First-principles data

* HgIn4As4Se in R3m, rhombohedral, antisite Hg on the In sublattice, lattice site 3a (0 0 0.6), growth environment most favourable for its incorporation: r2SCAN+rVV10 with HSE06 band edges charge-state +1 formation energy (E_F at the VB maximum) 1.73 eV, charge-state 0 formation energy (E_F at the VB maximum) 0.97 eV, charge-state -1 formation energy (E_F at the VB maximum) 1.00 eV
* tetragonal GeO2, F–As defect pair (F_O–As_Ge): r2SCAN minimum energy found with respect to the nearest pair for charge +2 and defect–defect distance 3.35 Å -0.28 eV, minimum energy found with respect to the nearest pair for charge +2 and defect–defect distance 3.45 Å -0.23 eV, minimum energy found with respect to the nearest pair for charge +2 and defect–defect distance 3.93 Å -0.32 eV, minimum energy found with respect to the nearest pair for charge +2 and defect–defect distance 4.33 Å -0.23 eV, minimum energy found with respect to the nearest pair for charge +2 and defect–defect distance 4.41 Å -0.29 eV
* Rb3H6TeO6Cl3 in R-3c, (02-21) surface, ending in Rb (out of RbHO2) over H, O, HCl, RbCl, Cl (out of HCl) and RbHO2, from the bulk band edges: HSE06 electron affinity (EA) 2.31 eV
* ZrCoGa in P-62m, (11-21) surface, ending in CoGa over ZrGa2: r2SCAN work function 4.34 eV